We ran DFT (r2SCAN) on an O atom (bonded to 2 In and 2 Zn; 2.46 Å from the defect) at an O vacancy holding two H (charge 0; as two H on metals; the missing O was bonded to 2 In and 1 Zn; nearest metals In at 2.0 Å, In at 2.1 Å, Zn at 2.2 Å, Ga at 2.9 Å and Zn at 3.3 Å) in amorphous InGaZnO4 generated with a cooling rate of 3 K/ps (remark: such values missed their lab check; a learned potential made the glass) and found that its quadrupole coupling C_Q of ¹⁷O is -4.08 MHz and its field-gradient asymmetry η is 0.73. We ran HSE06 on r2SCAN geometries on an O atom (bonded to 1 In, 1 Ga and 1 Zn; 3.63 Å from the defect) at an O vacancy holding one H (charge +1; as H on metal; the missing O was bonded to 3 Ga and 1 Zn; nearest metals Ga at 1.8 Å, Ga at 2.2 Å, Ga at 2.3 Å, Zn at 2.3 Å and Ga at 2.9 Å) in amorphous In-Ga-Zn oxide (In:Ga:Zn = 1:3:2) (remark: such values missed their lab check; a learned potential made the glass) and found that its quadrupole coupling C_Q of ¹⁷O is 3.48 MHz. We ran r2SCAN with semicore states on an O atom (bonded to 1 Ga and 3 Zn at 1.94 to 2.05 Å) in amorphous Ga-Zn oxide (Ga:Zn = 1:1) (defect-free, quenched sample 1) (remark: such values missed their lab check; a learned potential made the glass; the sign means little, as η is near 1) and found that its quadrupole coupling C_Q of ¹⁷O is -1.88 MHz. When an O atom (bonded to 1 In, 1 Ga and 1 Zn at 1.83 to 2.21 Å) in amorphous In-Ga-Zn oxide (In:Ga:Zn = 3:1:2) (defect-free, quenched sample 1) is calculated with DFT (r2SCAN) (remark: such values missed their lab check; a learned potential made the glass), the quadrupole coupling C_Q of ¹⁷O is 3.08 MHz and the field-gradient asymmetry η is 0.52. When an O atom (bonded to 1 In, 1 Ga and 1 Zn; 2.87 Å from the defect) at an O vacancy (charge 0; the missing O was bonded to 2 Ga and 1 Zn; nearest metals Ga at 1.6 Å, Ga at 1.6 Å, Zn at 2.4 Å, Zn at 3.2 Å and Zn at 3.6 Å) in amorphous multicomponent oxide with In, Ga and Zn cations in a mole ratio of 1:1:2 is calculated with LAK on r2SCAN geometries (remark: such values missed their lab check; a learned potential made the glass), the quadrupole coupling C_Q of ¹⁷O is -2.96 MHz. When an O atom (bonded to 2 In, 1 Ga and 1 Zn at 1.84 to 2.61 Å) in amorphous multicomponent oxide with In, Ga and Zn cations in a mole ratio of 4:2:3 (defect-free, quenched sample 2) is calculated with LAK on r2SCAN geometries (remark: such values missed their lab check; a learned potential made the glass), the quadrupole coupling C_Q of ¹⁷O is 3.50 MHz. We ran DFT (r2SCAN) on an O atom (bonded to 2 In and 1 Ga at 1.81 to 2.13 Å) in amorphous oxide of In and Ga in the atomic ratio 1:1 (defect-free, quenched sample 2) (remark: such values missed their lab check; a learned potential made the glass) and found that its quadrupole coupling C_Q of ¹⁷O is 5.17 MHz and its field-gradient asymmetry η is 0.33. When an O atom (bonded to 4 In at 2.08 to 2.40 Å) in amorphous In2O3 (defect-free, quenched sample 1) is calculated with LAK on r2SCAN geometries (remark: such values missed their lab check; a learned potential made the glass), the quadrupole coupling C_Q of ¹⁷O is 3.78 MHz.